MgGeN2 (magnesium germanium nitride) in R-3m was studied in DFT (PBE) (remark: doubtful: it includes the strain energy of another functional's geometry), where its heat of formation equals -0.3 eV atom⁻¹.

Within PET-OMat-S (machine-learned potential), a two-dimensional crystal of TiMoSeTe3 is found to have a heat of formation of -0.5 eV atom⁻¹.

La2PbSnO6 in R-3 was studied in LAK (remark: doubtful: it includes the strain energy of another functional's geometry), where its heat of formation equals -2.7 eV atom⁻¹.

Within DFT (PBEsol), CuAu-I ordered InGaAs2 is found to have a heat of formation of -0.2 eV atom⁻¹.

Ag2AuCl3 in P-3m1 was studied in DFT (PBE) (remark: doubtful: it includes the strain energy of another functional's geometry), where its heat of formation equals -0.2 eV atom⁻¹.

SnSSe in P-3m1 was studied in PBE+D3(BJ), where its heat of formation equals -0.5 eV atom⁻¹.

Within MACE-MPA-0 (machine-learned potential), SnNbGe2 in Pmm2 (remark: doubtful: it relaxed to a cell whose proportions differ from the given one's by over 8%) is found to have a heat of formation of 0.4 eV atom⁻¹.

AuGa3 in Amm2 was studied in DFT (PBE), where its heat of formation equals -0.1 eV atom⁻¹.

Ru2GeSi in Pmn2_1 was studied in DFT (r2SCAN) (remark: doubtful: it includes the strain energy of another functional's geometry), where its heat of formation equals -0.4 eV atom⁻¹.

BaTi3O6 in P4/mmm was studied in DFT (PBEsol) (remark: doubtful: it includes the strain energy of another functional's geometry), where its heat of formation equals -2.8 eV atom⁻¹.

Within MACE-MPA-0 (machine-learned potential), ZrTaPtZn in P4mm is found to have a heat of formation of -0.4 eV atom⁻¹.

AuCuSn2 in P-3m1 was studied in revPBE+D3(BJ), where its heat of formation equals -0.1 eV atom⁻¹.